| formula | functional | remark | Δ_rE for separately adsorbed species [eV] |
|---|---|---|---|
| Al(C2H5)F(a) → Al(C2H5)(a) + F(a) on the Al-terminated (110) face of Al3Ta | rev-vdW-DF2 | this method puts whole depositions too far uphill | 0.66 |